C_Si in beta-N4Si3 (neutral defects, 1 × 10²⁰ cm⁻³, directionally averaged) was studied in HSE06 (partly with r²SCAN force constants) + T-matrix and Boltzmann transport (remark: the same calculation in r2SCAN missed its lab check; this method makes the pure crystal's conductivity far too high), where its defect-induced thermal resistivity at room temperature equals 1.5 m K/kW.